Calculated properties

formula	symmetry	method	result
Y2PSe	Pmmn, no. 59	r2SCAN meta-GGA	absorptive part of the interband relative permittivity at 0.5 eV 9.3; absorptive part of the interband relative permittivity at 0.75 eV 21; absorptive part of the interband relative permittivity at 1 eV 9.1; absorptive part of the interband relative permittivity at 1.25 eV 3.3; absorptive part of the interband relative permittivity at 1.5 eV 2.0; absorptive part of the interband relative permittivity at 2 eV 1.3
Ti3Au4Al	I4/mmm, no. 139	r2SCAN meta-GGA	absorptive part of the interband relative permittivity at 0.5 eV 47; absorptive part of the interband relative permittivity at 0.75 eV 31; absorptive part of the interband relative permittivity at 1 eV 32; absorptive part of the interband relative permittivity at 1.25 eV 30; absorptive part of the interband relative permittivity at 1.5 eV 26; absorptive part of the interband relative permittivity at 2 eV 16
Au3Zn4	R-3m	r2SCAN meta-GGA	absorptive part of the interband relative permittivity at 0.5 eV 68; absorptive part of the interband relative permittivity at 0.75 eV 70; absorptive part of the interband relative permittivity at 1 eV 49; absorptive part of the interband relative permittivity at 1.25 eV 38; absorptive part of the interband relative permittivity at 1.5 eV 24; absorptive part of the interband relative permittivity at 2 eV 10
VMoRh6	P-6m2, no. 187	r2SCAN meta-GGA	absorptive part of the interband relative permittivity at 3 eV 29; absorptive part of the interband relative permittivity at 5 eV 7.7
Ba2Pt6GeSi	C2/m, no. 12	r2SCAN meta-GGA	absorptive part of the interband relative permittivity at 0.5 eV 45; absorptive part of the interband relative permittivity at 0.75 eV 39; absorptive part of the interband relative permittivity at 1 eV 23; absorptive part of the interband relative permittivity at 1.25 eV 19; absorptive part of the interband relative permittivity at 1.5 eV 21; absorptive part of the interband relative permittivity at 2 eV 21
CoNiGa2	P4/mmm	r2SCAN meta-GGA	absorptive part of the interband relative permittivity at 0.5 eV 11; absorptive part of the interband relative permittivity at 0.75 eV 9.8; absorptive part of the interband relative permittivity at 1 eV 9.5; absorptive part of the interband relative permittivity at 1.25 eV 9.3; absorptive part of the interband relative permittivity at 1.5 eV 10; absorptive part of the interband relative permittivity at 2 eV 10
Ag6AuBi	P4/mmm	r2SCAN meta-GGA	absorptive part of the interband relative permittivity at 3 eV 7.4; absorptive part of the interband relative permittivity at 5 eV 4.0
BaAgAu3	Cmcm, no. 63	r2SCAN meta-GGA	absorptive part of the interband relative permittivity at 0.5 eV 18; absorptive part of the interband relative permittivity at 0.75 eV 22; absorptive part of the interband relative permittivity at 1 eV 31; absorptive part of the interband relative permittivity at 1.25 eV 35; absorptive part of the interband relative permittivity at 1.5 eV 27; absorptive part of the interband relative permittivity at 2 eV 14
SrYSe2	R-3m, no. 166	r2SCAN+rVV10	absorptive part of the interband relative permittivity at 3 eV 0.76; absorptive part of the interband relative permittivity at 5 eV 5.1
UOBr	R-3m, no. 166	r2SCAN+rVV10	absorptive part of the interband relative permittivity at 0.5 eV 6.6; absorptive part of the interband relative permittivity at 0.75 eV 4.8; absorptive part of the interband relative permittivity at 1 eV 3.9; absorptive part of the interband relative permittivity at 1.25 eV 3.2; absorptive part of the interband relative permittivity at 1.5 eV 4.6; absorptive part of the interband relative permittivity at 2 eV 4.5
Nb5Ga	Cmmm	r2SCAN meta-GGA	absorptive part of the interband relative permittivity at 3 eV 18; absorptive part of the interband relative permittivity at 5 eV 14
LaScTiIr2	I-4m2, no. 119	r2SCAN meta-GGA	absorptive part of the interband relative permittivity at 3 eV 18; absorptive part of the interband relative permittivity at 5 eV 12
Ni3CuC	Pm-3m, no. 221	r2SCAN meta-GGA	absorptive part of the interband relative permittivity at 0.5 eV 60; absorptive part of the interband relative permittivity at 0.75 eV 76; absorptive part of the interband relative permittivity at 1 eV 51; absorptive part of the interband relative permittivity at 1.25 eV 30; absorptive part of the interband relative permittivity at 1.5 eV 19; absorptive part of the interband relative permittivity at 2 eV 18
Ag2ZnGa8	C2/m, no. 12	r2SCAN meta-GGA	absorptive part of the interband relative permittivity at 3 eV 14; absorptive part of the interband relative permittivity at 5 eV 3.2
Pd2AuIn	Pmma	r2SCAN meta-GGA	absorptive part of the interband relative permittivity at 3 eV 9.1; absorptive part of the interband relative permittivity at 5 eV 6.0
Ba2RuPdGa6	R-3m, no. 166	r2SCAN meta-GGA	absorptive part of the interband relative permittivity at 0.5 eV 61; absorptive part of the interband relative permittivity at 0.75 eV 49; absorptive part of the interband relative permittivity at 1 eV 28; absorptive part of the interband relative permittivity at 1.25 eV 25; absorptive part of the interband relative permittivity at 1.5 eV 22; absorptive part of the interband relative permittivity at 2 eV 16